Simulation summary

Within HSE06, C adatom on a freestanding h-BN monolayer (remark: the conduction band edge is a weakly bound state; a charge is only barely stable; such values missed their lab check) is found to have a (-2/-1) double acceptor level below the conduction band of 0.04 eV.